Simulation summary

DFT-r2SCAN run on ScRh2In (Fm-3m) finished: shear modulus = 81 GPa, elastic modulus = 209 GPa
r2SCAN+U run on Ni5Mn3O12 (R-3) finished: net magnetization = 0.1 μB per atom
a constant relaxation time in r2SCAN with spin-orbit coupling run on Al2GeN4Zn (I-4), temperature: 600, doping: 21 finished: thermopower at 600 K for hole doping of 10²¹ cm⁻³ within the constant scattering time approximation = 227 μV K⁻¹
DFT-HSE06 run on Li2SiSrTe4 (I-42m) finished: calculated minimum direct energy gap = 1.26 eV
r2SCAN+rVV10 run on SiSeS (Pmmn), (001) surface finished: E_surf = 0.1 J m⁻²
DFT-r2SCAN run on Au2CuTaTe4 (P-42c), (001)-oriented surface finished: valence band maximum below the vacuum level = 4.7 eV
DFT-r2SCAN run on CdGe2Se2 (P-3m1), (01-11) surface finished: work function φ = 5.0 eV
DD-RSH-CAM with spin-orbit coupling run on As4Bi4O11S (P1) finished: calculated E_gap = 3.6 eV
DFT-r2SCAN run on CuZn2AlS4 (I-4) finished: r2SCAN electronic dielectric constant = 5.72
r2SCAN+U run on CrLu2O7Ta (Imma) finished: mass per unit volume = 8.96 g/cc, signed distance to the hull of all other phases (positive above) = 66 meV per atom
r2SCAN+rVV10 run on AgTe3 (Im-3m) finished: plasma frequency ωp along a = 6.75 eV, unscreened plasma frequency along b = 6.75 eV, plasma frequency ωp along c = 6.75 eV, ωp (maximum over directions) = 6.75 eV
r2SCAN+rVV10 run on Ag2F7NO (P1), (1-10)-oriented surface (remark: may be polar) finished: E_surf = 0.3 J m⁻²